{"compound": "NbPd₃(0001)", "space_group": "P6₃/mmc, no. 194", "method": "r²SCAN", "E_vac − E_F [eV]": 4.77}
{"compound": "C15 NbCo2", "space_group": "Fd-3m", "system": "(210) surface", "method": "r²SCAN", "E_vac − E_F [eV]": 4.28}
{"compound": "Hf₂Zr₃N₆(0001)", "space_group": "P-3m1, no. 164", "method": "r²SCAN", "E_vac − E_F [eV]": 5.52}
{"compound": "NbV3Re4", "space_group": "I4/mmm", "system": "(114) surface", "method": "r²SCAN", "E_vac − E_F [eV]": 4.78}
{"compound": "CoTe₃(102)", "space_group": "P2₁/c, no. 14", "system": "non-spin-polarized", "method": "r2SCAN+rVV10", "E_vac − E_F [eV]": 4.68}
{"compound": "Fe₃Pd₈(31-2)", "space_group": "C2/m, no. 12", "method": "r²SCAN", "E_vac − E_F [eV]": 4.82}
{"compound": "Sc3Ni", "space_group": "Pnma", "system": "(301) surface, no spin", "method": "r²SCAN", "E_vac − E_F [eV]": 3.22}
{"compound": "Ni₂Ge₂P(100)", "space_group": "P2₁/m, no. 11", "system": "non-spin-polarized", "method": "GGA-PBEsol", "E_vac − E_F [eV]": 4.50}
{"compound": "Hf₅Ge₄(010)", "space_group": "Pnma, no. 62", "method": "r²SCAN", "E_vac − E_F [eV]": 4.91}
{"compound": "MgCuZn(112)", "space_group": "Imma, no. 74", "method": "r²SCAN", "E_vac − E_F [eV]": 4.07}
{"compound": "C15 HfCo2", "space_group": "Fd-3m", "system": "(311) surface", "method": "r²SCAN", "E_vac − E_F [eV]": 4.24}
{"compound": "LaLuSb(001)", "space_group": "I4/mmm, no. 139", "method": "r²SCAN", "E_vac − E_F [eV]": 2.25}
{"compound": "NiIrAs₂Se₂(010)", "space_group": "Pc, no. 7", "method": "r²SCAN", "E_vac − E_F [eV]": 4.96}
{"compound": "MnFeRh₂(110)", "space_group": "Fm-3m, no. 225", "method": "r²SCAN", "E_vac − E_F [eV]": 4.51}
{"compound": "Fe6Ga", "space_group": "R-3m", "system": "(0001) surface", "method": "r²SCAN", "E_vac − E_F [eV]": 4.44}
{"compound": "LaAcCu4", "space_group": "C2/m", "system": "(001) surface", "method": "r²SCAN", "E_vac − E_F [eV]": 2.95}
{"compound": "V₃W₂Re₂Os₂Al(102)", "space_group": "I4/mmm, no. 139", "method": "r²SCAN", "E_vac − E_F [eV]": 4.64}
{"compound": "MgTaAl₂(001)", "space_group": "P4/mmm, no. 123", "method": "r²SCAN", "E_vac − E_F [eV]": 3.13}
{"compound": "Hf2Bi2N", "space_group": "I4/mmm", "system": "(001) surface", "method": "vdW-DF-cx", "E_vac − E_F [eV]": 4.65}
{"compound": "TiVO₄(100)", "space_group": "Pmma, no. 51", "method": "r2SCAN+rVV10", "E_vac − E_F [eV]": 5.05}
{"compound": "Sr2AgO3", "space_group": "Immm", "system": "(001) surface", "method": "r²SCAN", "E_vac − E_F [eV]": 2.57}
{"compound": "NiPdSi₂(110)", "space_group": "P2₁/m, no. 11", "system": "non-spin-polarized", "method": "r²SCAN", "E_vac − E_F [eV]": 4.65}
{"compound": "L21 Ru₂VGa(311)", "method": "r²SCAN", "E_vac − E_F [eV]": 4.23}
{"compound": "Hf2TiSi2", "space_group": "P4/mbm", "system": "(221) surface", "method": "r²SCAN", "E_vac − E_F [eV]": 4.02}
{"compound": "FeB(114)", "space_group": "I4₁/amd, no. 141", "method": "r²SCAN", "E_vac − E_F [eV]": 4.68, "measured": "FeB (Pnma): work function = 3.6 eV"}
{"compound": "ScNi₃Cu₂(10-10)", "space_group": "P6₃mc, no. 186", "system": "non-spin-polarized", "method": "r²SCAN", "E_vac − E_F [eV]": 3.84}
{"compound": "Ni₃Pt₂(20-1)", "space_group": "P-1, no. 2", "method": "r²SCAN", "E_vac − E_F [eV]": 5.09}
{"compound": "Sc₂Ir₃Ga(100)", "space_group": "Cmmm, no. 65", "method": "r²SCAN", "E_vac − E_F [eV]": 4.40}
{"compound": "SrSn₂Bi(10-11)", "space_group": "R-3m, no. 166", "method": "r²SCAN", "E_vac − E_F [eV]": 3.24}
{"compound": "TbIr₂Si₂(201)", "space_group": "P4/nmm, no. 129", "method": "r²SCAN", "E_vac − E_F [eV]": 4.12}
{"compound": "NiBe₃(210)", "space_group": "Fm-3m, no. 225", "system": "non-spin-polarized", "method": "r²SCAN", "E_vac − E_F [eV]": 4.69}
{"compound": "Pt₄Cu₂ZnAl(001)", "space_group": "P4/mmm, no. 123", "method": "r²SCAN", "E_vac − E_F [eV]": 4.29}